r2SCAN with HSE06 band edges run on Ru3Al2Si3 [P-1], Ru on Al's site, site 2i at 0.05 0.64 0.27 finished: transition level above valence band (0/-1) = 0.15 eV, transition level below conduction band (0/-1) = 0.45 eV, transition level above valence band (-1/-2) = 0.17 eV, transition level below conduction band (-1/-2) = 0.43 eV, transition level above valence band (-2/-3) = 0.54 eV, transition level below conduction band (-2/-3) = 0.07 eV
HSE06 run on 4H-SiC [P63mc], C on Si's site next to interstitial N (remark: C_Si–N_i(-1) can rearrange into a lower defect; C_Si–N_i can rearrange into a lower defect; shallow levels aren't counted) finished: lowest stable charge = -1 e
r2SCAN run on FeAl3Si2 [Pbcn], dilute Nb solute (remark: it replaces Al) finished: heat of solution at saturation = 1.96 eV, change of volume = 1.1 Å³ per solute atom
r2SCAN with HSE06 band edges run on tetragonal AgCuAl2Se4 (silver copper aluminum selenide) [I-42m], Se self-interstitial (Se_i) finished: transition level above valence band (+1/0) = 0.49 eV, transition level below conduction band (+1/0) = 1.26 eV, transition level above valence band (0/-1) = 1.61 eV, transition level below conduction band (0/-1) = 0.13 eV, transition level above valence band (-1/-2) = 1.73 eV, transition level below conduction band (-1/-2) = 0.01 eV
HSE06 run on SbSiTe3 [R-3], As on Te's site finished: transition level above valence band (0/-1) = 0.01 eV, transition level below conduction band (0/-1) = 0.91 eV
r2SCAN+rVV10 run on triclinic selenium monosulfide (SeS) [P1], (001) surface, half a plane of Se termination above S, S, Se and Se, from the bulk band edges finished: ionization potential = 5.33 eV
r2SCAN run on orthorhombic rubidium arsenate (Rb3AsO4) [Pnma], (100) surface, O termination above 2 Rb finished: filled surface states above valence top = 0.54 eV, tensile surface stress averaged over directions = 0.3 N/m
r2SCAN with HSE06 band edges run on thortveitite-type scandium disilicate, Pr substitutional on Sc (Pr_Sc) finished: emission width at 300 K (electron capture at charge +1) = 0.80 eV